Calculated properties

At the r2SCAN+rVV10 level, BCl3 adsorbed on fluorinated bixbyite In2O3(111), with 3.4 bridging F per nm² (coverage 0.56 per nm², intact) shows a shortest adsorbate–surface Cl–In distance of 2.61 Å, a shortest adsorbate–surface B–O distance of 1.42 Å and a largest change in boron-chlorine bond length on adsorption of 0.197 Å.